Simulation summary

Mg$_{3}$MoN$_{3}$ [No. 63] by DFT (r2SCAN) -> DOS effective mass m$_{d}$* of the conduction band 0.41 mₑ, effective density of states in the conduction band at room temperature 6.7e+18 per cm³, spacing of the two lowest conduction bands in the spin channel of the CBM 0.38 eV, hole effective mass m$_{h}$* 0.27 mₑ, valence-band density-of-states effective mass 1.6 mₑ, N$_{V}$ (300 K) 5.2e+19 per cm³
HfZnPN [No. 166] by DFT (r2SCAN) -> DOS effective mass m$_{d}$* of the conduction band 2.1 mₑ, effective density of states in the conduction band at room temperature 7.7e+19 per cm³, ΔE to next CB 0.92 eV, hole effective mass m$_{h}$* 0.37 mₑ, valence-band density-of-states effective mass 0.84 mₑ, N$_{V}$ (300 K) 1.9e+19 per cm³
C5H9NO2 [P212121] by r2SCAN+rVV10 -> DOS effective mass m$_{d}$* of the conduction band 9.0 mₑ, effective density of states in the conduction band at room temperature 6.8e+20 per cm³, ΔE to next CB 0.00 eV, hole effective mass m$_{h}$* 5.2 mₑ, valence-band density-of-states effective mass 16 mₑ, N$_{V}$ (300 K) 1.7e+21 per cm³
KGaH$_{2}$ [No. 63] by DFT (r2SCAN) -> DOS effective mass m$_{d}$* of the conduction band 0.31 mₑ, effective density of states in the conduction band at room temperature 4.4e+18 per cm³, ΔE to next CB 0.49 eV, hole effective mass m$_{h}$* 0.29 mₑ, valence-band density-of-states effective mass 3.8 mₑ, N$_{V}$ (300 K) 1.9e+20 per cm³
C$_{16}$H$_{13}$NO$_{3}$S [No. 2] by r2SCAN+rVV10 -> DOS effective mass m$_{d}$* of the conduction band 11 mₑ, effective density of states in the conduction band at room temperature 9.5e+20 per cm³, ΔE to next CB 0.00 eV, hole effective mass m$_{h}$* 4.4 mₑ, valence-band density-of-states effective mass 3.8 mₑ, N$_{V}$ (300 K) 1.9e+20 per cm³
Sr4Ga2O7 [P21/c] by DFT (r2SCAN) -> DOS effective mass m$_{d}$* of the conduction band 0.41 mₑ, effective density of states in the conduction band at room temperature 6.5e+18 per cm³, ΔE to next CB 0.54 eV, hole effective mass m$_{h}$* 5.8 mₑ, valence-band density-of-states effective mass 5.9 mₑ, N$_{V}$ (300 K) 3.6e+20 per cm³
CdZnGeSe$_{4}$ [No. 82] by r2SCAN+rVV10 -> DOS effective mass m$_{d}$* of the conduction band 0.16 mₑ, effective density of states in the conduction band at room temperature 1.6e+18 per cm³, ΔE to next CB 1.29 eV, hole effective mass m$_{h}$* 0.68 mₑ, valence-band density-of-states effective mass 2.4 mₑ, N$_{V}$ (300 K) 9.1e+19 per cm³
Ba2LaBiO6 [C2/m] by DFT (r2SCAN) -> DOS effective mass m$_{d}$* of the conduction band 0.49 mₑ, effective density of states in the conduction band at room temperature 8.5e+18 per cm³, ΔE to next CB 3.40 eV, hole effective mass m$_{h}$* 3.4 mₑ, valence-band density-of-states effective mass 11 mₑ, N$_{V}$ (300 K) 8.6e+20 per cm³
VOF3 [Pca21] by r2SCAN+rVV10 -> DOS effective mass m$_{d}$* of the conduction band 18 mₑ, effective density of states in the conduction band at room temperature 1.9e+21 per cm³, ΔE to next CB 0.00 eV, hole effective mass m$_{h}$* 6.1 mₑ, valence-band density-of-states effective mass 7.1 mₑ, N$_{V}$ (300 K) 4.8e+20 per cm³
PdRuCl$_{6}$ [No. 12] by r2SCAN+rVV10 -> DOS effective mass m$_{d}$* of the conduction band 7.2 mₑ, effective density of states in the conduction band at room temperature 4.8e+20 per cm³, spacing of the two lowest conduction bands in the spin channel of the CBM 0.02 eV, hole effective mass m$_{h}$* 1.3 mₑ, valence-band density-of-states effective mass 4.6 mₑ, N$_{V}$ (300 K) 2.5e+20 per cm³
Cs$_{2}$CuPuBr$_{6}$ [No. 12] by r2SCAN+rVV10 -> DOS effective mass m$_{d}$* of the conduction band 7.1 mₑ, effective density of states in the conduction band at room temperature 4.8e+20 per cm³, spacing of the two lowest conduction bands in the spin channel of the CBM 0.00 eV, energy separation to the opposite-spin conduction band minimum 1.65 eV, hole effective mass m$_{h}$* 20 mₑ, valence-band density-of-states effective mass 10 mₑ
Rb$_{3}$PuSb$_{2}$Te$_{6}$ [No. 12] by r2SCAN+rVV10 -> DOS effective mass m$_{d}$* of the conduction band 12 mₑ, effective density of states in the conduction band at room temperature 1e+21 per cm³, spacing of the two lowest conduction bands in the spin channel of the CBM 0.00 eV, hole effective mass m$_{h}$* 4.1 mₑ, valence-band density-of-states effective mass 5.7 mₑ, N$_{V}$ (300 K) 3.5e+20 per cm³
ordered Hf$_{0.5}$Ti$_{0.5}$O$_{2}$ [No. 18] by DFT (r2SCAN) -> DOS effective mass m$_{d}$* of the conduction band 6.4 mₑ, effective density of states in the conduction band at room temperature 4.1e+20 per cm³, ΔE to next CB 0.00 eV, hole effective mass m$_{h}$* 2.9 mₑ, valence-band density-of-states effective mass 3.1 mₑ, N$_{V}$ (300 K) 1.4e+20 per cm³
RbErCdBr$_{6}$ [No. 163] by r2SCAN+rVV10 -> DOS effective mass m$_{d}$* of the conduction band 0.90 mₑ, effective density of states in the conduction band at room temperature 2.1e+19 per cm³, ΔE to next CB 0.00 eV, hole effective mass m$_{h}$* 6.6 mₑ, valence-band density-of-states effective mass 9.2 mₑ, N$_{V}$ (300 K) 7e+20 per cm³
C$_{6}$H$_{22}$N$_{2}$O$_{6}$P$_{2}$ [No. 14] by r2SCAN+rVV10 -> DOS effective mass m$_{d}$* of the conduction band 2.4 mₑ, effective density of states in the conduction band at room temperature 9.3e+19 per cm³, ΔE to next CB 0.00 eV, hole effective mass m$_{h}$* 15 mₑ, valence-band density-of-states effective mass 13 mₑ, N$_{V}$ (300 K) 1.2e+21 per cm³
Fr$_{2}$MnCl$_{5}$ [No. 107] by r2SCAN+U+rVV10 -> DOS effective mass m$_{d}$* of the conduction band 4.2 mₑ, effective density of states in the conduction band at room temperature 2.1e+20 per cm³, spacing of the two lowest conduction bands in the spin channel of the CBM 4.08 eV, energy separation to the opposite-spin conduction band minimum 2.45 eV, hole effective mass m$_{h}$* 2.1 mₑ, valence-band density-of-states effective mass 1.3 mₑ
Ba$_{7}$Sc$_{6}$Al$_{2}$O$_{19}$ [No. 194] by DFT (r2SCAN) -> DOS effective mass m$_{d}$* of the conduction band 1.2 mₑ, effective density of states in the conduction band at room temperature 3.2e+19 per cm³, ΔE to next CB 0.00 eV, hole effective mass m$_{h}$* 2.0 mₑ, valence-band density-of-states effective mass 2.1 mₑ, N$_{V}$ (300 K) 7.6e+19 per cm³
Fr$_{3}$AuCl$_{2}$ [No. 71] by r2SCAN+rVV10 -> DOS effective mass m$_{d}$* of the conduction band 1.3 mₑ, effective density of states in the conduction band at room temperature 3.9e+19 per cm³, ΔE to next CB 0.12 eV, hole effective mass m$_{h}$* 1.0 mₑ, valence-band density-of-states effective mass 3.0 mₑ, N$_{V}$ (300 K) 1.3e+20 per cm³
Ca$_{10}$VO$_{4}$(PO$_{4}$)$_{5}$F$_{2}$ [No. 6] by DFT (r2SCAN) -> DOS effective mass m$_{d}$* of the conduction band 26 mₑ, effective density of states in the conduction band at room temperature 3.3e+21 per cm³, ΔE to next CB 0.02 eV, hole effective mass m$_{h}$* 21 mₑ, valence-band density-of-states effective mass 13 mₑ, N$_{V}$ (300 K) 1.1e+21 per cm³
Cs2CuMnCl6 [P4/nmm] by r2SCAN+U+rVV10 -> DOS effective mass m$_{d}$* of the conduction band 2.7 mₑ, effective density of states in the conduction band at room temperature 1.1e+20 per cm³, spacing of the two lowest conduction bands in the spin channel of the CBM 0.00 eV, energy separation to the opposite-spin conduction band minimum 3.05 eV, hole effective mass m$_{h}$* 0.89 mₑ, valence-band density-of-states effective mass 1.4 mₑ
Fr$_{2}$SnI$_{6}$ [No. 225] by r2SCAN+rVV10 -> DOS effective mass m$_{d}$* of the conduction band 0.22 mₑ, effective density of states in the conduction band at room temperature 2.6e+18 per cm³, ΔE to next CB 4.00 eV, hole effective mass m$_{h}$* 1.2 mₑ, valence-band density-of-states effective mass 4.8 mₑ, N$_{V}$ (300 K) 2.6e+20 per cm³
NaLiZn$_{3}$O$_{4}$ [No. 8] by DFT (r2SCAN) -> DOS effective mass m$_{d}$* of the conduction band 0.30 mₑ, effective density of states in the conduction band at room temperature 4.1e+18 per cm³, ΔE to next CB 3.99 eV, hole effective mass m$_{h}$* 2.7 mₑ, valence-band density-of-states effective mass 4.5 mₑ, N$_{V}$ (300 K) 2.4e+20 per cm³
BaMgSiO$_{4}$ [No. 173] by DFT (r2SCAN) -> DOS effective mass m$_{d}$* of the conduction band 0.48 mₑ, effective density of states in the conduction band at room temperature 8.3e+18 per cm³, ΔE to next CB 1.20 eV, hole effective mass m$_{h}$* 16 mₑ, valence-band density-of-states effective mass 18 mₑ, N$_{V}$ (300 K) 1.9e+21 per cm³
AcScNpO$_{6}$ [No. 163] by DFT (r2SCAN) -> DOS effective mass m$_{d}$* of the conduction band 21 mₑ, effective density of states in the conduction band at room temperature 2.4e+21 per cm³, spacing of the two lowest conduction bands in the spin channel of the CBM 0.00 eV, energy separation to the opposite-spin conduction band minimum 0.08 eV, valence-band density-of-states effective mass 17 mₑ, N$_{V}$ (300 K) 1.8e+21 per cm³